DFT results

| crystal | symmetry | theory | remark | total magnetic moment per atom [μ_B/atom] |
|---|---|---|---|---|
| FeCo$_{2}$ | P4/mmm | r2SCAN | - | 2.21 |
| Sc5W2C7 | Cmmm | r2SCAN | - | 0.00 |
| Cu$_{2}$HgSiSe$_{4}$ | I$\bar{4}$2m | r²SCAN+rVV10 | - | 0.00 |
| AgCuZnSnTe4 | I-4 | r2SCAN | - | 0.00 |
| Ni$_{2}$CrSe$_{4}$ | C2/m | r2SCAN | - | 0.00 |
| LaTa$_{7}$O$_{19}$ | P$\bar{6}$c2 | HSE06 | - | 0.00 |
| Ta$_{3}$WB$_{4}$ | Amm2 | r2SCAN | - | 0.00 |
| CaTaB$_{4}$ | P6/mmm | r2SCAN | - | 0.00 |
| MgFeGaO$_{4}$ | Imma | r²SCAN+U | - | 0.00 |
| NaInS2 | R-3m | r2SCAN | - | 0.00 |
| SmThN2 | R-3m | r2SCAN | 4f moments left out | 0.00 |
| trigonal LaScCu₂Si₂ | P-3m1 | r2SCAN | - | 0.00 |
| BaMgO$_{2}$ | P3$_{1}$21 | PBE0 | - | 0.00 |
| Ag4Au3Ga | I4/mmm | r²SCAN+rVV10 | - | 0.00 |
| NiPdTe | Pnma | r2SCAN | - | 0.00 |
| Ti3GeO8 | P2/m | r2SCAN | - | 0.00 |
| Sc$_{3}$AlC$_{4}$ | Immm | PBEsol | - | 0.00 |
| CaTi2SnO6 | Amm2 | r²SCAN+rVV10 | - | 0.00 |
| Li$_{2}$MgGeTe$_{4}$ | I$\bar{4}$ | HSE06 | - | 0.00 |
| In$_{2}$Te | R$\bar{3}$m | r²SCAN+rVV10 | - | 0.00 |
| Mn2Pt5Zn | Pbam | r2SCAN | - | 1.11 |
| MgS$_{2}$O$_{7}$ | P$\bar{1}$ | r2SCAN | - | 0.00 |
| CaGe3Se4 | R3m | HSEsol | - | 0.00 |
| LiNiRhF6 | P42nm | r²SCAN+U | - | 0.00 |